Simulation summary

We ran optB88-vdW//r2SCAN+rVV10 on the reaction [C6H17N2Si]* + HfCp(NMe2)3 → NMe2* + [C6H17N2Si]Hf(C5H5)(NMe2)2* (HfCp(NMe2)3 = (cyclopentadienyl)tris(dimethylamido)hafnium) at a full inhibitor layer of bis(dimethylamino)dimethylsilane (bound by SiMe2(NMe2)2 → SiC6H17N2* + ½ H2; 1.9 per nm²) on bare Ru(0001) (1.57 nm² cell) (remark: not checked against measurements; a structure isn't fully relaxed; from a constrained structure, not a true saddle) and found that its ΔE‡ relative to the separated reactants is 2.51 eV and its activation barrier relative to the adsorbed state is 3.46 eV.
When the reaction [C4H12NSi]* + Mo(cht)(CO)3 → [C4H12NSi]Mo(cht)(CO)2* + CO (Mo(cht)(CO)3 = tricarbonyl(cycloheptatriene)molybdenum) at a full inhibitor layer of bis(dimethylamino)dimethylsilane (bound by SiMe2(NMe2)2 + H* → SiC4H12N* + C2H7N; 2.1 per nm²), less one molecule per cell, on OH-terminated amorphous SiO₂ (4.1 OH nm⁻²) (1.45 nm² supercell) is calculated with r2SCAN+rVV10 (remark: not checked against measurements; a lower path may exist; from a constrained structure, not a true saddle; one patch of a glass that a learned potential made; the constraint may raise the top; the reference layer relaxed to a lower form; the slab has a lower form), the ΔE‡ relative to the separated reactants is 1.15 eV and the activation barrier relative to the adsorbed state is 1.96 eV.
We ran rev-vdW-DF2//r2SCAN+rVV10 on the reaction [C5H9O2]* + HfCp(NMe2)3 → NMe2* + [C5H9O2]Hf(C5H5)(NMe2)2* (HfCp(NMe2)3 = (cyclopentadienyl)tris(dimethylamido)hafnium) at a full inhibitor layer of pivalic acid (bound by tBuCOOH + OH* → C5H9O2* + H2O; 3.3 per nm²) on amorphous HfO2 with 6.7 OH per nm² (1.19 nm² cell) (remark: not checked against measurements; from a constrained structure, not a true saddle; one patch of a glass that a learned potential made) and found that its ΔE‡ relative to the separated reactants is 2.50 eV and its activation barrier relative to the adsorbed state is 3.10 eV.
When the reaction MoCl5 → MoCl4* + Cl* at a full inhibitor layer of 1,2-ethanedithiol (bound by ethanedithiol → C2H4* + 2 S* + H2; 2.0 per nm²), less one molecule per cell, on bare tungsten(110) (1.48 nm² supercell) is calculated with optB88-vdW//r2SCAN+rVV10 (remark: not checked against measurements; the inhibitors move aside, over an unknown barrier), the ΔE‡ relative to the separated reactants is -4.63 eV, the activation barrier relative to the adsorbed state is 0.36 eV, the TS energy on the inhibited surface relative to that on the uninhibited surface, each at its best site is 1.36 eV and the reaction energy to the adsorbed products, relative to the separated reactants is -5.70 eV.
We ran r2SCAN+rVV10 on the reaction [C6H6N]* + WCl5 → Cl* + [C6H6N]WCl4 at a full inhibitor layer of aniline (bound by aniline → C6H6N* + ½ H2; 4.5 per nm²) on clean TiN(100) (1.78 nm² supercell) (remark: not checked against measurements; an inhibitor lifts off the surface, over an unknown barrier; from a constrained structure, not a true saddle) and found that its ΔE‡ relative to the separated reactants is -1.71 eV.
We ran HSE06-D3(BJ)//r2SCAN+rVV10 on the reaction O-[C3H9Si]* + Hf(NMe2)4 → O-Hf(NMe2)3* + [C3H9Si]NMe2 (Hf(NMe2)4 = tetrakis(dimethylamido)hafnium) at a full inhibitor layer of (dimethylamino)trimethylsilane (bound by SiMe3(NMe2) + H* → SiC3H9* + C2H7N; 2.0 per nm²) on β-Si₃N₄(0001) surface with OH and NH densities of 6.0 and 6.0 nm⁻², respectively (1.50 nm² supercell) (remark: not checked against measurements; from a constrained structure, not a true saddle; the slab has a lower form) and found that its ΔE‡ relative to the separated reactants is 1.94 eV and its activation barrier relative to the adsorbed state is 2.53 eV.
When the reaction O-H* + Mo(NMe2)4 → O-Mo(NMe2)3* + HNMe2 (Mo(NMe2)4 = tetrakis(dimethylamido)molybdenum) at a full inhibitor layer of bis(dimethylamino)dimethylsilane (bound by SiMe2(NMe2)2 + H* → SiC4H12N* + C2H7N; 1.8 per nm²), less one molecule per cell, on OH-terminated amorphous Al₂O₃ (7.2 OH nm⁻²) (1.11 nm² supercell) is calculated with rev-vdW-DF2//r2SCAN+rVV10 (remark: not checked against measurements; an unconfirmed saddle; one patch of a glass that a learned potential made; the slab has a lower form), the ΔE‡ relative to the separated reactants is -0.53 eV and the TS energy on the inhibited surface relative to that on the uninhibited surface, each at its best site is 0.36 eV.